r2SCAN predicts that the Si–Hf complex (SiGe–HfGe) in alpha-quartz GeO2 (charge 0, C1 symmetry, local vibrational mode: the 2nd highest of 9, mainly a stretch of O-Si) (remark: its lab check passed, but had no case like this; may lie within the host's longitudinal optical band) has a ²⁸Si→³⁰Si isotope shift of the harmonic frequency for the defect's Si atom of -4.4 cm⁻¹.

r2SCAN predicts that the metal with the most spin at an O vacancy (charge +1) in amorphous Ga2O3 (remark: not checked against measurements; a learned potential made the glass; this method's Ga and In couplings were 30 to 70% too small in two measured radicals; the isotropic part lacks core polarization; such forms are almost never the stable ones; some sites may ionize in a larger cell; some sites aren't minima in HSE06) has a mean signed A_iso of ⁶⁹Ga over 36 sites where that is Ga of 2653 MHz, an isotropic ⁶⁹Ga hyperfine coupling, lowest of 36 sites where that is Ga of 987 MHz, a maximum isotropic hyperfine coupling constant of ⁶⁹Ga over 36 sites where that is Ga of 5207 MHz, a variation (1σ) of the isotropic hyperfine coupling constant of the ⁶⁹Ga nucleus over 36 sites where that metal is Ga of 1040 MHz and an isotropic ⁶⁹Ga hyperfine coupling (mean over the 9 sites where it's bonded to 4 O) of 1890 MHz.

DD-r²SCAN predicts that N on O's site next to a vacancy of Zn in wurtzite ZnO (space group P63mc) (net spin 2 μB at charge +1 and 1 μB at charge 0, in a metastable form at charge +1) (remark: one charge is never the lowest (negative U); from an extrapolated curve; such values missed their lab check) has a reorganisation energy λ for q = 0, starting at the q = +1 equilibrium geometry of 1.57 eV and a HR factor, q = 0, starting at the q = +1 geometry of 43.

ωB97M(2) with measured sublimation enthalpies and rev-vdW-DF2's formation energy of the solid gives the growth of solid TiSi2 from vapor-phase reactants (4 TiF4 + 6 SiH2Cl2 → TiSi2 + 3 TiCl4↑ + 4 SiF4↑ + 6 H2↑) (remark: the same calculation in ωB97M-V missed its lab check) a reaction enthalpy ΔH at T = 298 K of -5.85 eV.

r2SCAN predicts that an In atom (bonded to 6 O; 3.47 Å from the defect) at an O vacancy (charge +2; the missing O was bonded to 2 In and 2 Ga; nearest metals Ga at 2.1 Å, In at 2.3 Å, Ga at 2.4 Å, In at 2.7 Å and Ga at 3.3 Å) in amorphous phase of In-Ga-Zn-O with 2:3:1 cation stoichiometry (remark: such values missed their lab check, which had only other elements; a learned potential made the glass) has a ¹¹⁵In quadrupolar coupling constant C_Q of -235 MHz and an asymmetry parameter of the nuclear quadrupole interaction of 0.28.

DD-PBE0 on HSE06 geometries predicts that a Cd substitutional on Sn (CdSn) in rutile SnO2 (space group P42/mnm, no. 136) (charge -1, spin 1/2, about C2h symmetry, nucleus: Sn with 6 O at 2.04 to 2.07 Å, 2.04 Å from the atom with the most spin, mean of 2 alike) has a net unpaired spin inside the atomic Voronoi polyhedron of -0.001 electrons.

r2SCAN predicts that an In atom (bonded to 6 O; 3.72 Å from the defect) at an O vacancy (charge +2; the missing O was bonded to 3 In and 1 Zn; nearest metals Zn at 2.1 Å, In at 2.5 Å, In at 2.6 Å, In at 2.8 Å and Zn at 3.1 Å) in amorphous phase of In-Ga-Zn-O with 5:1:3 cation stoichiometry (remark: not checked against measurements; a learned potential made the glass; includes a lasting rearrangement of the glass; without the cell's charged background, about 0.2 eV higher per unit of positive charge; with the core hole its sign may differ) has an initial-state chemical shift of the In 1s binding energy from its mean in the defect-free film of 0.28 eV and a ΔE_B(In 1s, initial state) with respect to the same site in the defect-free cell of 0.27 eV.

r²SCAN ΔSCF on r²SCAN+rVV10 geometries gives a C atom (bonded to O and 2 C; one of 2 alike) of intact adsorbed acetylacetone (enol) on α-Al2O3(0001) after hydroxylation, with 5.1 OH/nm² in terminal and 5.1 OH/nm² in bridging positions (θ = 0.73 nm⁻²) (remark: not checked against measurements; a bond of the surface opens; less sure, as electrons probably drifted into a level that the hole pulls down) a C 1s binding energy shift referenced to the C bonded to O and 2 C in gas-phase Hacac, C-O bond length 1.25 Å, C-C bond lengths 1.43 to 1.50 Å of 0.85 eV and a final-state (screening) part of the C 1s shift (relative to C bonded to O and 2 C in gaseous Hacac, C-O 1.25 Å, C-C 1.43 to 1.50 Å) of -1.14 eV.